Within HSE06@PBE, LaLuAl2O6 in P-3m1 is found to have a calculated band gap of 4.99 eV.
Within DFT-HSE06, a 2D sheet of HfSnSeS3 (+2% uniaxial strain along a shortest lattice vector) is found to have a calculated smallest direct gap of 0.859 eV.
the lead antimonide PbSb in P4/mmm was studied in r²SCAN+rVV10 (remark: doubtful), where its mean Fermi velocity equals 11.49 10⁵ m/s.
ordered Cd0.75Zn0.25Te0.5Se0.5 in Cmm2 (+0.5% biaxial strain in the (010) plane) was studied in DFT-PBE, where its volume equals 31.4 Å³/atom.
ordered Co2Si0.5Ge0.5 in P-6m2 was studied in DFT-PBEsol, where its volume equals 10.7 Å³/atom.
Within r²SCAN+rVV10, Zr4Hf3N7 in C2/m (+2% biaxial strain in the (001) plane) is found to have a density of states within about 0.4 eV of the Fermi level of 0.291 states/eV per atom.
Within r²SCAN+rVV10, the gold oxide AuO2 in R-3m is found to have a density of states within about 0.2 eV of the Fermi level of 0.730 states/eV per atom, a mean Fermi velocity of 2.439 10⁵ m/s and an energy relative to the Fmmm (form 1) structure of -114.4 meV/atom.
Within DFT-r2SCAN, ordered Sn0.5Si0.5O2 in P2 is found to have a lattice constant a of 5.733 Å, a lattice constant b of 5.265 Å, a lattice constant c of 8.394 Å, a density of 4.186 g/cm³, a mean distance to the nearest neighbour of 1.711 Å and a β of the conventional cell of 98.04 °.
Within DFT-r2SCAN, VAl5 in R-3c (+2% biaxial strain in the (0001) plane) is found to have a calculated band gap of 0.00 eV.
Within DFT-PBEsol, ordered SnS0.5Se0.5 in P4/mmm is found to have a density of 5.790 g/cm³, a mean distance to the nearest neighbour of 2.921 Å, a lattice constant a of 4.136 Å, a lattice constant c of 5.842 Å and a shortest distance from Sn to another atom of 2.921 Å.
Within DFT-PBEsol, L10 NiCu (-0.8% biaxial strain in the (001) plane) is found to have a strain normal to the (001) plane of 1.090 %.
Within MACE-MPA-0 (machine-learned potential), the chromium niobium nitride CrNbN2 in R-3m is found to have a volume of 9.7 Å³/atom.
SnSi3C4 in P-43m (+1% biaxial strain in the (111) plane) was studied in DFT-PBEsol, where its static dielectric constant equals 11.7.
Within DFT-PBEsol, MgGeN2 in P3m1 (+0.8% biaxial strain in the (0001) plane) is found to have an energy relative to the unstrained cell of 1.400 meV/atom and a mean in-plane stress, positive in tension of 2.445 GPa.
the sodium copper bromide NaCuBr2 in P4/mmm was studied in DFT (LDA) (remark: without LO-TO splitting), where its highest zone-center phonon equals 245 cm-1.
Within DFT-r2SCAN, ordered Sn0.5Si1.5GeC in Cmm2 (at 5 GPa) is found to have a lattice constant a of 6.243 Å, a lattice constant b of 7.636 Å, a lattice constant c of 5.239 Å, a density of 4.950 g/cm³, a mean distance to the nearest neighbour of 2.055 Å and a shortest distance from Si to its first shell of neighbours of 1.881 Å.